Simulation summary

compound	space group	case	functional	result
H1 La1 O1(110) surface	F4̄3m	film 7.9 angstroms in thickness	r²SCAN+rVV10	theoretical energy gap 3.64 eV
Zr₂PdAl₃ intermetallic	R3̄m	-	rVV10	near-Fermi-level density of states (DOS, window half-width ≈ 0.4 eV) 0.876 states/eV per atom
As2 Ca1 Ge2	R3̄m	2D sheet, number of layers: 2	MS-PBEl	EA 3.69 eV
Hf₃RhCu₂Al₃ intermetallic	P31m	Ru at the Rh position, sublattice concentration 1/6	DFT-HSE06	near-Fermi-level density of states (DOS, window half-width ≈ 0.4 eV) 0.478 states/eV per atom